Simulation summary

Task: estimate the HSE06 on r²SCAN geometries result for an O atom (bonded to 2 Ga and 1 Zn; 2.56 Å from the defect) at an O vacancy with one H 2.8 Å away (charge -1; as H on metal; the missing O was bonded to 2 Ga and 1 Zn; the metals nearest to the vacant site are Ga at 1.5 Å, Ga at 1.5 Å, Zn at 2.6 Å, Ga at 3.5 Å and Zn at 3.5 Å) in amorphous Ga-Zn oxide (Ga:Zn = 2:1) (remark: such values missed their lab check; a learned potential made the glass; metals trap two of the electrons).
Answer: electric quadrupole coupling constant C_Q of the O-17 nucleus 5.11 MHz

Q: What does RPBE//r²SCAN+rVV10 give for the reaction AlBr2* + F* + HBr(g) → AlBr3* + HF(g) at a top Al atom (originally bonded to 3 F and 3 O) on fluorinated α-Al2O3(0001), with 10.2 F per nm² (in a rebuilt form of the surface, 1.37 nm² cell) (remark: not checked against measurements; a state may be metastable; the surface has many rebuilt forms, and lower ones may exist)?
A: The reaction energy of ligand uptake is 0.69 eV.